DFT results

| formula | case | functional | remark | Ω<sub>cell</sub> × rms electron–dopant matrix element M<sub>kk</sub>′ for k and k′ 0.59 Å⁻¹ apart at 1.04 eV from the band edge [eV Å³] |
|---|---|---|---|---|
| α-Ga2O3 (R-3c) with In on 1.56% of the Ga sites (6.5×10²⁰ cm⁻³) | periodic array of neutral dopants, at the undoped r2SCAN lattice, no spin-orbit coupling | TASK on r2SCAN geometries | not checked against measurements | 27 |